Relaxed structures from a DFT study of these cases:
- tris(acetylacetonato)rhodium adsorbed on amorphous Si3N4 with 4.3 NH2 and 4.3 NH per nm²
- the reaction N-H* + Rh(acac)3 → N-Rh(acac)2* + Hacac (Rh(acac)3 = tris(acetylacetonato)rhodium) on amorphous Si3N4 with 4.3 NH2 and 4.3 NH per nm²

They can include metastable forms and reference structures, such as a clean host or a free molecule. Learned potentials proposed many of the starting structures, and made any amorphous part.

A slab (H56N92Si62), relaxed in r2SCAN+rVV10 with the first 78 atoms held:
210
Lattice="14.8504 0 0 -0.2059 15.6823 0 0 0 32.5" pbc="T T F"
H 13.02 4.703 6
H 5.492 12.544 6
H 11.577 2.737 6.169
H 2.224 5.796 6.18
H 4.048 10.578 6.169
H 9.546 13.637 6.18
H 4.895 0.087 6.398
H 6.408 2.757 6.418
H 12.217 7.928 6.398
H 13.73 10.598 6.418
H 0.223 4.558 6.589
H 7.545 12.399 6.589
H 4.157 3.87 6.727
H 11.479 11.711 6.727
H 0.017 7.137 6.786
H 7.34 14.978 6.786
Si 12.192 3.86 6.898
Si 4.664 11.701 6.898
H 9.923 7.277 7.009
H 2.395 15.118 7.009
H 13.265 0.943 7.178
H 5.736 8.784 7.178
N 12.342 7.451 7.282
N 4.814 15.292 7.282
H 1.965 1.413 7.474
N 8.97 2.868 7.483
N 0.587 4.529 7.536
Si 2.178 5.07 7.478
H 9.287 9.254 7.474
N 1.441 10.709 7.483
N 7.909 12.37 7.536
Si 9.501 12.911 7.478
N 3.631 4.099 7.553
H 8.647 6.42 7.608
H 5.314 6.986 7.606
N 10.953 11.94 7.553
H 1.118 14.262 7.608
H 12.636 14.827 7.606
Si 7.124 2.7 7.714
N 10.98 4.927 7.706
Si 14.446 10.541 7.714
N 3.452 12.768 7.706
N 5.484 6.014 7.828
N 12.807 13.855 7.828
Si 10.975 6.671 7.867
Si 13.918 7.426 7.882
Si 3.447 14.512 7.867
Si 6.389 15.267 7.882
N 8.33 5.551 8.019
N 0.802 13.392 8.019
N 13.073 3.293 8.276
N 5.545 11.134 8.276
N 2.119 1.667 8.433
Si 9.514 4.366 8.401
N 9.441 9.508 8.433
Si 1.986 12.207 8.401
N 6.909 1.189 8.522
Si 13.011 1.568 8.501
N 14.232 9.03 8.522
Si 5.483 9.41 8.501
Si 4.238 5.205 8.708
Si 11.56 13.046 8.708
Si 14.318 4.451 8.774
Si 6.811 5.541 8.783
N 2.79 6.118 8.84
Si 6.79 12.292 8.774
Si 14.133 13.382 8.783
N 10.112 13.959 8.84
Si 9.845 1.893 8.914
N 6.641 3.792 8.904
Si 2.317 9.734 8.914
N 13.964 11.633 8.904
N 11.346 1.037 8.985
N 3.818 8.878 8.985
N 14.023 6.166 9.137
N 6.495 14.007 9.137
N 10.729 7.092 9.543
N 3.201 14.934 9.543
Si 3.137 1.026 9.628
N 14.387 1.168 9.56
Si 0.961 2.192 9.615
Si 10.462 8.868 9.628
N 6.86 9.01 9.561
Si 8.285 10.036 9.617
N 9.852 3.393 9.784
Si 2.902 7.545 9.838
N 2.335 11.231 9.787
Si 10.227 15.387 9.84
N 9.029 0.711 9.896
N 1.5 8.549 9.89
N 4.622 1.684 9.998
Si 5.542 3.095 10.04
N 0.448 3.79 9.996
N 11.946 9.525 9.998
Si 12.866 10.937 10.039
N 7.772 11.634 9.997
Si 7.381 1.084 10.216
Si 14.705 8.925 10.216
N 4.678 4.535 10.344
N 6.421 6.386 10.317
N 12.002 12.376 10.344
N 13.742 14.232 10.318
N 2.147 1.866 10.807
Si 13.805 6.343 10.824
N 9.473 9.709 10.808
Si 6.272 14.185 10.824
Si 14.516 0.038 10.905
Si 6.987 7.873 10.896
N 6.79 2.484 11.093
Si 11.025 6.259 11.104
N 14.111 10.322 11.094
Si 3.495 14.098 11.099
N 6.356 0.112 11.252
N 12.516 5.327 11.289
N 13.681 7.952 11.255
N 4.982 13.164 11.267
Si 10.172 3.415 11.441
Si 2.66 11.255 11.449
Si 5.72 5.37 11.511
N 3.518 7.367 11.458
Si 13.046 13.212 11.51
N 10.85 15.214 11.457
Si 4.924 1.011 11.613
Si 0.704 4.343 11.617
N 0.404 5.98 11.584
N 8.429 7.309 11.616
Si 12.252 8.857 11.614
Si 8.03 12.186 11.621
N 7.717 13.82 11.595
N 0.901 15.143 11.614
N 11.696 2.65 11.793
N 9.955 5.092 11.76
N 4.185 10.501 11.833
N 2.429 12.931 11.76
N 11.08 7.671 12.146
N 3.549 15.509 12.141
N 2.306 4.325 12.242
N 9.634 12.176 12.243
N 13.706 0.767 12.273
Si 11.96 0.947 12.273
Si 2.688 2.657 12.265
N 6.165 8.586 12.266
Si 4.414 8.787 12.274
Si 10.016 10.509 12.262
Si 12.725 3.939 12.371
N 7.163 4.753 12.378
Si 8.519 5.784 12.426
Si 5.213 11.824 12.397
N 14.487 12.59 12.375
Si 0.992 13.62 12.425
N 9.083 2.673 12.532
Si 7.438 3.068 12.543
Si 3.102 5.919 12.538
H 0.561 6.466 12.462
N 1.559 10.486 12.51
Si -0.078 10.907 12.539
Si 10.433 13.772 12.544
H 7.862 14.304 12.476
N 4.341 2.337 12.581
N 14.389 3.479 12.578
N 11.665 10.18 12.584
N 6.875 11.305 12.578
Si 2.144 0.109 12.838
Si 9.467 7.96 12.839
N 4.753 5.66 12.902
N 12.084 13.508 12.899
H 9.46 1.99 13.177
Si 7.169 9.725 13.223
H 1.97 9.901 13.229
N 1.628 1.687 13.316
Si 14.716 1.913 13.275
N 8.946 9.545 13.315
H 4.786 2.578 13.46
H 12.123 10.431 13.453
H 5.079 5.156 13.714
H 12.42 13.041 13.728
N 2.115 6.482 13.822
N 9.459 14.354 13.823
N 11.357 0.974 13.909
N 9 6.641 13.878
N 3.816 8.757 13.912
N 1.47 14.475 13.879
N 6.74 2.482 14.025
N 12.198 4.255 14.003
N 14.082 10.334 14.031
N 4.786 12.415 13.956
H 11.268 4.652 14.071
H 3.871 12.825 14.07
H 6.814 1.485 14.192
H 2.228 7.409 14.203
H 14.238 9.357 14.247
H 9.64 15.271 14.206
H 11.512 1.895 14.309
H 4.102 7.924 14.416
H 4.215 9.543 14.417
H 11.786 0.288 14.518
H 12.834 4.829 14.543
H 1.713 5.81 14.456
H 9.037 13.702 14.465
H 9.571 6.262 14.619
H 2.035 14.098 14.625
H 5.039 11.843 14.75
H 7.074 2.965 14.85
N 6.525 9.662 14.831
H 14.349 10.883 14.838
N 14.257 1.952 14.919
H 13.376 2.368 15.178
H 6.408 8.716 15.175
H 14.505 1.174 15.51
H 7.116 10.153 15.493

A slab (C10H69N92O4RhSi62), relaxed in r2SCAN+rVV10 with the first 78 atoms held:
238
Lattice="14.8504 0 0 -0.2059 15.6823 0 0 0 32.5" pbc="T T F"
H 13.02 4.703 6
H 5.492 12.544 6
H 11.577 2.737 6.169
H 2.224 5.796 6.18
H 4.048 10.578 6.169
H 9.546 13.637 6.18
H 4.895 0.087 6.398
H 6.408 2.757 6.418
H 12.217 7.928 6.398
H 13.73 10.598 6.418
H 0.223 4.558 6.589
H 7.545 12.399 6.589
H 4.157 3.87 6.727
H 11.479 11.711 6.727
H 0.017 7.137 6.786
H 7.34 14.978 6.786
Si 12.192 3.86 6.898
Si 4.664 11.701 6.898
H 9.923 7.277 7.009
H 2.395 15.118 7.009
H 13.265 0.943 7.178
H 5.736 8.784 7.178
N 12.342 7.451 7.282
N 4.814 15.292 7.282
H 1.965 1.413 7.474
N 8.97 2.868 7.483
N 0.587 4.529 7.536
Si 2.178 5.07 7.478
H 9.287 9.254 7.474
N 1.441 10.709 7.483
N 7.909 12.37 7.536
Si 9.501 12.911 7.478
N 3.631 4.099 7.553
H 8.647 6.42 7.608
H 5.314 6.986 7.606
N 10.953 11.94 7.553
H 1.118 14.262 7.608
H 12.636 14.827 7.606
Si 7.124 2.7 7.714
N 10.98 4.927 7.706
Si 14.446 10.541 7.714
N 3.452 12.768 7.706
N 5.484 6.014 7.828
N 12.807 13.855 7.828
Si 10.975 6.671 7.867
Si 13.918 7.426 7.882
Si 3.447 14.512 7.867
Si 6.389 15.267 7.882
N 8.33 5.551 8.019
N 0.802 13.392 8.019
N 13.073 3.293 8.276
N 5.545 11.134 8.276
N 2.119 1.667 8.433
Si 9.514 4.366 8.401
N 9.441 9.508 8.433
Si 1.986 12.207 8.401
N 6.909 1.189 8.522
Si 13.011 1.568 8.501
N 14.232 9.03 8.522
Si 5.483 9.41 8.501
Si 4.238 5.205 8.708
Si 11.56 13.046 8.708
Si 14.318 4.451 8.774
Si 6.811 5.541 8.783
N 2.79 6.118 8.84
Si 6.79 12.292 8.774
Si 14.133 13.382 8.783
N 10.112 13.959 8.84
Si 9.845 1.893 8.914
N 6.641 3.792 8.904
Si 2.317 9.734 8.914
N 13.964 11.633 8.904
N 11.346 1.037 8.985
N 3.818 8.878 8.985
N 14.023 6.166 9.137
N 6.495 14.007 9.137
N 10.729 7.092 9.543
N 3.201 14.934 9.543
Si 3.139 1.027 9.627
N 14.39 1.165 9.556
Si 0.961 2.194 9.617
Si 10.461 8.868 9.628
N 6.86 9.009 9.561
Si 8.285 10.036 9.617
N 9.847 3.393 9.782
Si 2.9 7.544 9.84
N 2.334 11.232 9.789
Si 10.228 15.387 9.839
N 9.029 0.708 9.891
N 1.5 8.551 9.892
N 4.624 1.683 9.998
Si 5.543 3.094 10.037
N 0.441 3.789 10.004
N 11.946 9.525 10
Si 12.865 10.938 10.04
N 7.771 11.633 9.998
Si 7.384 1.082 10.214
Si 14.704 8.926 10.216
N 4.679 4.533 10.344
N 6.423 6.383 10.318
N 12.002 12.377 10.345
N 13.747 14.227 10.318
N 2.152 1.866 10.805
Si 13.802 6.343 10.824
N 9.472 9.709 10.809
Si 6.272 14.184 10.825
Si 14.515 0.036 10.901
Si 6.987 7.871 10.897
N 6.793 2.482 11.087
Si 11.027 6.257 11.1
N 14.112 10.325 11.095
Si 3.495 14.101 11.102
N 6.358 0.112 11.253
N 12.513 5.326 11.272
N 13.682 7.953 11.257
N 4.981 13.165 11.271
Si 10.185 3.412 11.434
Si 5.726 5.363 11.51
N 3.511 7.367 11.463
Si 2.658 11.256 11.451
Si 13.047 13.212 11.512
N 10.849 15.213 11.456
Si 4.926 1.011 11.613
Si 0.695 4.34 11.631
N 0.399 5.979 11.593
N 8.428 7.306 11.618
Si 12.25 8.855 11.615
Si 8.03 12.186 11.622
N 7.716 13.818 11.595
N 0.898 15.149 11.622
N 11.712 2.649 11.759
N 9.958 5.091 11.755
N 4.182 10.501 11.835
N 2.428 12.934 11.764
N 11.079 7.669 12.146
N 3.547 15.513 12.144
N 2.307 4.328 12.236
N 9.633 12.177 12.247
N 13.697 0.761 12.263
Si 11.95 0.959 12.266
Si 2.692 2.664 12.26
N 6.162 8.585 12.266
Si 4.411 8.785 12.275
Si 10.015 10.509 12.263
Si 12.71 3.953 12.383
N 7.168 4.745 12.381
Si 8.524 5.778 12.424
Si 5.212 11.823 12.398
N 14.489 12.594 12.381
Si 0.994 13.625 12.43
N 9.096 2.651 12.507
Si 7.458 3.059 12.529
Si 3.105 5.916 12.544
H 0.552 6.463 12.472
N 1.558 10.492 12.518
Si -0.079 10.91 12.54
Si 10.433 13.776 12.542
H 7.867 14.307 12.473
N 4.345 2.338 12.583
N 14.381 3.482 12.6
N 11.663 10.177 12.586
N 6.874 11.305 12.58
Si 2.142 0.121 12.842
Si 9.467 7.957 12.84
N 4.76 5.66 12.896
N 12.083 13.505 12.9
H 9.505 2.056 13.218
Si 7.168 9.723 13.222
H 1.966 9.89 13.224
N 1.622 1.706 13.308
Si 14.693 1.903 13.254
N 8.944 9.543 13.316
H 4.803 2.594 13.45
H 12.123 10.441 13.45
H 5.109 5.196 13.722
H 12.417 13.034 13.727
N 9.458 14.369 13.817
N 11.364 1 13.906
N 2.133 6.442 13.854
N 9.001 6.636 13.879
N 3.814 8.752 13.914
N 1.478 14.481 13.887
N 6.782 2.443 14.015
N 12.123 4.319 13.956
H 11.33 4.939 14.021
N 14.074 10.333 14.029
N 4.783 12.407 13.962
H 6.885 1.44 14.134
H 3.851 12.781 14.074
H 14.188 9.345 14.221
H 9.627 15.295 14.184
H 11.634 1.888 14.328
H 2.228 7.36 14.26
H 4.094 7.913 14.412
H 4.22 9.532 14.423
H 11.746 0.268 14.494
H 1.743 5.742 14.468
H 9.042 13.724 14.468
H 9.562 6.254 14.626
H 2.082 14.1 14.601
H 12.83 4.516 14.655
H 14.328 6.765 14.663
H 5.04 11.818 14.743
H 7.188 2.889 14.829
N 6.526 9.657 14.833
H 14.379 10.851 14.844
N 14.164 1.749 14.892
H 14.24 0.753 15.119
H 6.404 8.709 15.168
H 4.103 3.924 15.343
H 7.127 10.136 15.494
C 14.03 6.814 15.712
H 12.936 6.851 15.732
O 14.376 4.502 15.762
H 4.983 2.468 15.871
C 4.206 3.182 16.135
O 1.894 3.287 16.165
H 14.414 7.723 16.174
C 2.886 2.508 16.359
Rh 0.063 2.679 16.433
C 14.5 5.581 16.438
H 3.797 0.666 16.831
C 2.845 1.175 16.765
H 0.963 14.065 16.935
H 4.499 3.708 17.048
C 1.705 0.43 17.093
O 0.506 0.853 17.089
H 2.67 14.32 17.388
C 1.651 14.68 17.517
C 0.124 5.701 17.743
H 0.185 6.704 18.143
O 0.436 3.417 18.335
C 0.459 4.649 18.615
H 1.37 14.584 18.568
C 0.87 4.975 20.025
H 1.873 4.582 20.203
H 0.858 6.043 20.228
H 0.201 4.465 20.721

A slab (C10H69N92O4RhSi62), relaxed in r2SCAN+rVV10 with the first 78 atoms held:
238
Lattice="14.8504 0 0 -0.2059 15.6823 0 0 0 32.5" pbc="T T F"
H 13.02 4.703 6
H 5.492 12.544 6
H 11.577 2.737 6.169
H 2.224 5.796 6.18
H 4.048 10.578 6.169
H 9.546 13.637 6.18
H 4.895 0.087 6.398
H 6.408 2.757 6.418
H 12.217 7.928 6.398
H 13.73 10.598 6.418
H 0.223 4.558 6.589
H 7.545 12.399 6.589
H 4.157 3.87 6.727
H 11.479 11.711 6.727
H 0.017 7.137 6.786
H 7.34 14.978 6.786
Si 12.192 3.86 6.898
Si 4.664 11.701 6.898
H 9.923 7.277 7.009
H 2.395 15.118 7.009
H 13.265 0.943 7.178
H 5.736 8.784 7.178
N 12.342 7.451 7.282
N 4.814 15.292 7.282
H 1.965 1.413 7.474
N 8.97 2.868 7.483
N 0.587 4.529 7.536
Si 2.178 5.07 7.478
H 9.287 9.254 7.474
N 1.441 10.709 7.483
N 7.909 12.37 7.536
Si 9.501 12.911 7.478
N 3.631 4.099 7.553
H 8.647 6.42 7.608
H 5.314 6.986 7.606
N 10.953 11.94 7.553
H 1.118 14.262 7.608
H 12.636 14.827 7.606
Si 7.124 2.7 7.714
N 10.98 4.927 7.706
Si 14.446 10.541 7.714
N 3.452 12.768 7.706
N 5.484 6.014 7.828
N 12.807 13.855 7.828
Si 10.975 6.671 7.867
Si 13.918 7.426 7.882
Si 3.447 14.512 7.867
Si 6.389 15.267 7.882
N 8.33 5.551 8.019
N 0.802 13.392 8.019
N 13.073 3.293 8.276
N 5.545 11.134 8.276
N 2.119 1.667 8.433
Si 9.514 4.366 8.401
N 9.441 9.508 8.433
Si 1.986 12.207 8.401
N 6.909 1.189 8.522
Si 13.011 1.568 8.501
N 14.232 9.03 8.522
Si 5.483 9.41 8.501
Si 4.238 5.205 8.708
Si 11.56 13.046 8.708
Si 14.318 4.451 8.774
Si 6.811 5.541 8.783
N 2.79 6.118 8.84
Si 6.79 12.292 8.774
Si 14.133 13.382 8.783
N 10.112 13.959 8.84
Si 9.845 1.893 8.914
N 6.641 3.792 8.904
Si 2.317 9.734 8.914
N 13.964 11.633 8.904
N 11.346 1.037 8.985
N 3.818 8.878 8.985
N 14.023 6.166 9.137
N 6.495 14.007 9.137
N 10.729 7.092 9.543
N 3.201 14.934 9.543
Si 3.128 1.019 9.636
N 14.384 1.161 9.557
Si 0.954 2.187 9.611
Si 10.462 8.867 9.628
N 6.859 9.015 9.566
Si 8.287 10.039 9.618
N 9.836 3.393 9.785
Si 2.901 7.543 9.843
N 2.333 11.233 9.788
Si 10.222 15.387 9.842
N 9.023 0.717 9.9
N 1.5 8.55 9.892
N 4.606 1.693 9.989
Si 5.524 3.092 10.007
N 0.439 3.785 9.999
N 11.949 9.522 10
Si 12.865 10.937 10.039
N 7.773 11.636 9.998
Si 7.367 1.073 10.218
Si 14.705 8.925 10.216
N 4.678 4.536 10.341
N 6.422 6.391 10.304
N 12.002 12.376 10.345
N 13.75 14.225 10.318
N 2.124 1.847 10.808
Si 13.812 6.34 10.826
N 9.475 9.71 10.809
Si 6.272 14.175 10.822
Si 14.517 0.033 10.904
Si 6.988 7.873 10.895
N 6.691 2.45 11.137
Si 11.041 6.258 11.098
N 14.111 10.322 11.096
Si 3.504 14.129 11.114
N 6.345 0.096 11.228
N 12.524 5.323 11.271
N 13.688 7.95 11.26
N 4.979 13.169 11.28
Si 10.18 3.414 11.44
Si 2.664 11.268 11.448
Si 5.761 5.345 11.486
N 3.507 7.36 11.471
Si 13.05 13.209 11.512
N 10.842 15.209 11.457
Si 4.972 1.07 11.627
Si 0.694 4.328 11.625
N 0.412 5.972 11.594
N 8.432 7.306 11.608
Si 12.255 8.855 11.617
Si 8.032 12.184 11.625
N 7.716 13.816 11.6
N 0.895 15.142 11.635
N 11.706 2.646 11.757
N 9.977 5.093 11.755
N 4.186 10.501 11.829
N 2.441 12.947 11.765
N 11.083 7.669 12.144
N 3.554 15.563 12.142
N 2.309 4.301 12.221
N 9.634 12.172 12.248
N 13.689 0.754 12.263
Si 11.943 0.954 12.265
Si 2.658 2.626 12.272
N 7.203 4.73 12.315
N 6.156 8.568 12.274
Si 4.404 8.787 12.274
Si 10.016 10.506 12.265
Si 12.71 3.948 12.381
Si 8.538 5.774 12.408
Si 5.213 11.822 12.399
N 14.493 12.59 12.381
Si 0.999 13.618 12.433
N 9.091 2.672 12.527
Si 3.115 5.881 12.528
H 0.552 6.451 12.477
N 1.565 10.502 12.515
Si -0.075 10.909 12.539
Si 10.434 13.771 12.55
H 7.845 14.313 12.476
Si 7.446 3.037 12.557
N 14.38 3.472 12.593
N 11.663 10.173 12.589
N 6.874 11.297 12.577
N 4.308 2.314 12.689
H 4.759 3.219 12.798
Si 9.468 7.954 12.836
Si 2.143 0.11 12.855
N 4.759 5.496 12.86
N 12.086 13.502 12.896
H 9.468 1.943 13.124
Si 7.168 9.718 13.223
H 1.979 9.91 13.227
N 1.599 1.686 13.319
Si 14.678 1.893 13.255
N 8.943 9.537 13.315
H 12.128 10.451 13.446
H 12.426 13.056 13.735
H 5.188 5.535 13.771
N 9.486 14.335 13.847
N 11.338 0.997 13.893
N 2.203 6.408 13.872
N 8.994 6.632 13.869
N 3.799 8.771 13.91
N 1.491 14.465 13.895
N 6.866 2.317 13.991
N 12.137 4.312 13.957
H 11.326 4.908 14.038
N 14.079 10.328 14.027
N 4.786 12.398 13.965
H 3.866 12.798 14.08
H 5.899 2.133 14.196
H 2.199 7.353 14.219
H 14.175 9.336 14.212
H 9.547 15.283 14.187
H 11.605 1.88 14.327
H 4.017 7.929 14.429
H 4.228 9.538 14.421
H 8.944 13.706 14.414
H 11.675 0.251 14.49
H 1.784 5.72 14.481
H 12.846 4.517 14.65
H 9.546 6.247 14.621
H 14.394 6.762 14.63
H 2.106 14.082 14.599
H 7.46 2.294 14.804
N 6.522 9.659 14.833
H 14.389 10.836 14.845
H 5.037 11.813 14.75
N 14.145 1.753 14.892
H 14.186 0.757 15.125
H 4.28 3.383 15.196
H 6.415 8.714 15.183
H 7.112 10.158 15.49
O 14.436 4.508 15.73
C 14.097 6.821 15.679
H 13.004 6.876 15.699
H 14.495 7.726 16.136
C 4.221 3.013 16.221
O 1.916 3.208 16.208
H 5.024 2.301 16.398
C 2.873 2.394 16.441
Rh 0.053 2.673 16.431
C 14.546 5.584 16.412
H 0.927 14.014 16.824
C 2.769 1.069 16.861
H 4.34 3.867 16.891
H 3.697 0.525 16.968
O 0.41 0.839 17.114
C 1.591 0.37 17.156
H 2.488 14.259 17.645
C 1.462 14.611 17.566
C 0.135 5.701 17.73
H 0.195 6.704 18.131
O 0.401 3.415 18.335
H 0.953 14.476 18.522
C 0.43 4.647 18.613
C 0.779 4.97 20.041
H 0.903 6.037 20.208
H 1.695 4.444 20.315
H -0.013 4.595 20.693
